Crystal	Space group	Case	Theory	Result
TiPdAl	P6₃/mmc	-	SCAN+rVV10	volume per atom 14.9 Å³ per atom
Y₂AgGa	P4/mmm	-	r2SCAN	ab-plane ρ × λ 17.18 10⁻¹⁶ Ω m²; c-axis resistivity–mean free path product 16.75 10⁻¹⁶ Ω m²
ScCd₃AlO₆	R3m	P = 4 GPa	HSE06	a-axis length 3.334 Å; c 44.45 Å; density 5.881 g/cm³; mean nearest-neighbour distance 2.037 Å; shortest bond length from Al to its first coordination sphere 1.833 Å; largest Al–ligand distance in the first coordination shell 1.925 Å
Ca2Zn3CdSe2Te4	C2	-	PBEsol	average electron effective mass 0.13 mₑ
Y4ZrTa3As4	C2/m	-	PET-OMat-S (machine-learned potential)	isotropic aggregate V_S 2.586 km/s; Debye temperature (elastic) 310.9 K
Ba₂Sr₃CaO₆	C2/m	-	r2SCAN	mean electronic dielectric constant ε_∞ 3.694; isotropically averaged refractive index n(λ → ∞) 1.922
LiRh₂Ga	Fm-3m	-	r2SCAN	electronic density of states near the Fermi level (within about 0.2 eV) 0.619 states/eV per atom; ⟨v_F⟩ 5.937 10⁵ m/s
CaLaNiCu	Amm2	-3% axial strain in the [001] direction	r2SCAN	a-axis length 4.183 Å; length of lattice vector b 4.045 Å; c 10.86 Å; density 5.442 g/cm³; mean nearest-neighbour distance 2.761 Å; shortest bond length from Ni to its first coordination sphere 2.522 Å